* a-InGaZnO (atomic ratio In:Ga:Zn:O = 14.3:14.3:14.3:57.1), Ga-site Ge: HSE06 (remark: this method failed its lab check; a learned potential made the glass; only 2 of 6 sites gave a value) σ of ε(+1/-1) − E_VBM over sites 0.05 eV
* a-Ga–Sb–Te–Se (7 at.% Ga, 20 at.% Sb, 57.7 at.% Te and 15.3 at.% Se): r2SCAN+D3 (remark: a learned potential made the glass) computed bandgap without tail states 0.997 eV
* amorphous La32Nb28Zr28Bi12 oxide: r2SCAN+rVV10 (remark: a learned potential made the glass; this method failed its lab check; its conductivities tend to be low) harmonic (Allen-Feldman) thermal conductivity at 600 K 0.861 W/(m K)
* a-Ga-In-Sn-O (cation ratio Ga:In:Sn = 47:29:24): r2SCAN+rVV10 (remark: a learned potential made the glass) Cahill–Pohl κ_min at 300 K 0.98 W/(m K), high-temperature k_min from the Cahill model 1.1 W/(m K), P-wave velocity V_P 5.24 km s⁻¹, transverse elastic wave velocity 2.71 km s⁻¹
* a-As–S (38 at.% As and 62 at.% S): r2SCAN with HSE06's shift (remark: a learned potential made the glass; this method failed a lab check: Tauc gap, between like materials) computed Tauc gap 2.167 eV
* a-SiAlON (31.4 at.% Si, 4.7 at.% Al, 51.7 at.% O and 12.1 at.% N): HSE06 (remark: a learned potential made the glass) computed E_g (with band tails) 5.170 eV
* a-AlSiON (20.2 at.% Al, 20.2 at.% Si, 36.9 at.% O and 22.6 at.% N): r2SCAN+rVV10 (remark: a learned potential made the glass) Cahill–Pohl κ_min at 300 K 1.4 W/(m K), high-temperature k_min from the Cahill model 2.0 W/(m K), P-wave velocity V_P 8.47 km s⁻¹, transverse elastic wave velocity 4.74 km s⁻¹
* a-Ge–Si–Sb–Te–Se (37 at.% Ge, 6 at.% Si, 6 at.% Sb, 14.3 at.% Te and 36.7 at.% Se): r2SCAN+D3 (remark: a learned potential made the glass) formation energy per atom -0.100 eV per atom
* amorphous Sn41In29Ga23Zr7 oxide: r2SCAN with HSE06's shift (remark: a learned potential made the glass) refractive index at 633 nm 2.062
* a-SiAlON (22.6 at.% Si, 13.8 at.% Al, 59.2 at.% O and 4.5 at.% N): r2SCAN (remark: a learned potential made the glass) computed E_g (with band tails) 3.981 eV
* amorphous Sn77Zr23 oxide: r2SCAN+rVV10 (remark: a learned potential made the glass; this method failed its lab check; its conductivities tend to be low) Allen-Feldman thermal conductivity at 300 K 0.866 W/(m K), thermal diffusivity κ/(ρc) at 300 K 0.355 mm²/s
* amorphous B52P22Al18Li8 oxide: r2SCAN+rVV10 (remark: a learned potential made the glass) phonon heat capacity C_v(100 K) in the harmonic approximation 0.311 J g⁻¹ K⁻¹, phonon heat capacity C_v(150 K) in the harmonic approximation 0.470 J g⁻¹ K⁻¹, phonon heat capacity C_v(200 K) in the harmonic approximation 0.610 J g⁻¹ K⁻¹, phonon heat capacity C_v(250 K) in the harmonic approximation 0.731 J g⁻¹ K⁻¹, phonon heat capacity C_v(300 K) in the harmonic approximation 0.835 J g⁻¹ K⁻¹, phonon heat capacity C_v(400 K) in the harmonic approximation 0.999 J g⁻¹ K⁻¹